Simulation summary

Compound & Space group & Case & Theory & Remark & Result \\
\hline
reaction Ru(C2H5)Cp(CO)2* + O* → Ru(C2H5)Cp(CO)* + CO2* on Ru(0001) & - & - & r²SCAN+rVV10//rev-vdW-DF2 & this method puts whole depositions too far uphill & reaction energy E_rxn, non-interacting separate adsorbates 0.79 eV \\
HfSi & Pnma, #62 & (1 1 1) surface, outer planes as cut: Hf/Si/Hf/Hf at depths of 0.0/0.1/0.4/0.7 Å, axes: 6.9 × 3.8 × 5.2 Å & RPBE//rev-vdW-DF2 & not checked against measurements & specific surface energy (at mid-range chemical potentials) 2.0 J/m² \\
otherwise clean, siloxane-terminated (0001) surface of α-quartz SiO2 at an adsorbed HBr coverage of 7.0 nm⁻² & - & removal of one surface atom as H2O(g), 1.44 nm² surface cell & RPBE//r²SCAN+rVV10 & not checked against measurements; a rebuilt layer, which a real surface needn't reach; an upper bound & removal energy at the easiest site found, with any ligands taken from the surface 0.20 eV \\
V_O + H near the interface of a-HfO2 on a-InGaZnO4 & - & 2.4 Å into the a-InGaZnO4 from interface 1 & HISS & one site in one model; shallow levels aren't counted; the passivant doesn't stay bonded at the defect; includes a wider rearrangement of the stack; its depth differs with its charge & Fermi-level-independent charge state in the band gap of amorphous InGaZnO4 3 e \\
Rh on Ta's site in amorphous TaB2 & - & mean over sites & PBEsol on r²SCAN geometries & not checked against measurements; a learned potential made the glass; sites were chosen for an easy hop of the host's atom & energy barrier for hopping into an adjacent Ta vacancy 0.62 eV \\
a-InGaZnO4 (low density, 4.75 g/cc) & - & Ga atom (bonded to 4 O; 3.18 Å from the defect) at an O vacancy holding two H (charge +2; as one H on metal and a hydroxyl; the missing O was bonded to 2 In, 1 Ga and 1 Zn; nearest metals Ga at 1.9 Å, In at 2.2 Å, In at 2.6 Å, Zn at 2.6 Å and Zn at 3.5 Å) & DFT (r2SCAN) & such values missed their lab check; a learned potential made the glass & NQCC C_Q for Ga-71 -16.1 MHz; electric-field-gradient (EFG) asymmetry η 0.72 \\
Al2O3 with an amorphous structure & - & reaction Al-O + H2S → Al-SH + H-O of one molecule with one Al-O bond, a single typical 1.77 Å bond between the attacked Al (bound to 5 O) and the leaving O (bound to 3 Al, angles to the bond 127° and 130°) & r²SCAN+rVV10 & a learned potential made the glass; other bonds change too; the molecule falls apart with no barrier; the attacked bond doesn't fully break; includes a lasting rearrangement of the glass & zero-point energy correction to the reaction energy (relative to the free gas and the empty glass) 0.19 eV \\
Cl loss from PFCl2⁺ to give PFCl⁺ in the gas phase & - & - & ωB97M-V//ωB97X-D3(BJ) & not checked against measurements & dissociation energy D_0 1.94 eV \\
wurtzite GaN with Zn on 33.3% of the cation sites and Nb on 16.7% of the cation sites & - & stress-free, one quasi-random Ga24Zn16Nb8N48 cell, single domain & DFT (r2SCAN) & the same calculation in r2SCAN+rVV10 missed its lab check & piezoelectric coefficient d33 7.4 pm/V; piezoelectric coefficient d31 -2.8 pm/V; piezoelectric coefficient d15 -2.0 pm/V; d33,f with in-plane substrate clamping, along c 5.16 pm/V \\
reaction TaCl* → Ta* + Cl* on N-terminated ε-TaN(10-11) & - & - & RPBE//rev-vdW-DF2 & - & activation barrier relative to the adsorbed reactant 0.92 eV \\
gaseous Zr(NH2)2(NMe2)2⁺ & - & doublet, cation of: diamidobis(dimethylamido)zirconium & ωB97X-D3(BJ) & - & minimum center–ligand bond length r(Zr–N) 1.989 Å; longest center-to-ligand Zr–N distance 2.253 Å; smallest nitrogen–zirconium–nitrogen angle 96 deg; maximum bond angle θ(N-Zr-N) 117 deg \\
wurtzite GaN & - & gallium-vacancy-assisted migration of gallium-site silicon, path: the lowest for long-range travel within one plane, charge -2 & hybrid DFT (HSE06) & a rival form or path lies close; not checked against measurements & ΔP_min, lowest principal value of the transition-state elastic dipole tensor less the orientational average of the ground-state one (P > 0 for expansion) -12.9 eV; intermediate principal value of the saddle-point elastic dipole tensor relative to the orientation-averaged ground state (positive = expansive) -9.9 eV; maximum eigenvalue of the elastic dipole difference P_saddle − ⟨Pgs⟩, with ⟨ ⟩ the average over orientations (positive = expansive) 4.8 eV \\
amorphous HfO2 surface bearing 6.7 OH groups per nm² & - & reaction O-H* + Ru(C6H6)(chd) → O-Ru(C6H6)(chd·H)* (Ru(C6H6)(chd) = (benzene)(1,3-cyclohexadiene)ruthenium), 1.19 nm² supercell, gas pressure 10 Pa & transition-state theory on rev-vdW-DF2//r²SCAN+rVV10 & this method missed its lab check on sticking probabilities; a lower path may exist; one patch of a glass that a learned potential made; the product can fall back, so it assumes a further step that takes 1 s & log10 of the net rate per site in s⁻¹ at 150 °C, ignoring competing reactions -10.7; log10 of the net rate per site in s⁻¹ at 250 °C, ignoring competing reactions -11.6; log10 of the net rate per site in s⁻¹ at 350 °C, ignoring competing reactions -12.1; log10 of the net rate per site in s⁻¹ at 450 °C, ignoring competing reactions -12.5 \\
gaseous GaC4H12N, the monomer of Ga2(NEt2)2H4 & - & from the crystal with space group P21/c, 2 formula units per primitive cell, hypothetical packing copied from the Al analogue & rev-vdW-DF2 & - & magnitude of the molecular dipole 1.04 D \\
a polycrystalline bcc Mo interconnect line with no liner & - & trench twice as deep as wide, 295 K, diffuse walls, grains as long as the conductor is wide & r²SCAN + a Boltzmann-Landauer line model & not checked against measurements; some of the line model's inputs missed their lab checks; the grain boundaries' resistance may not be converged & interconnect line resistance per unit length, trench width 8 nm 1770 Ω/μm; interconnect line resistance per unit length, trench width 10 nm 961 Ω/μm; interconnect line resistance per unit length, trench width 15 nm 323 Ω/μm; interconnect line resistance per unit length, trench width 20 nm 153 Ω/μm; interconnect line resistance per unit length, trench width 50 nm 16.0 Ω/μm \\
gaseous SbOBr2 & - & name: dibromooxoantimony & ωB97X-D3(BJ) & - & zero-point vibrational energy (ZPVE) 0.092 eV \\